First-principles data

r2SCAN gives Y incorporated on the Al sublattice in platinum dialuminide [Fm-3m] (remark: not checked against measurements; may not be converged with the cell's size) a dissolution energy of Y with elemental bulk Y and Al as reference states of 0.53 eV.
RPBE on rescaled r2SCAN geometries predicts that F trapped at a vacancy of Nb in Nb4N3 [I4/mmm] (the lowest of the inequivalent Nb sites, F next to 5 Nb and 12 N, including the vacancy's formation, F taken from F2 gas, removed Nb referred to the pure element) (remark: not checked against measurements) has a solution energy E_sol excluding zero-point energy of -1.16 eV and a ΔE_sol (with r2SCAN ZPE correction) of -1.15 eV.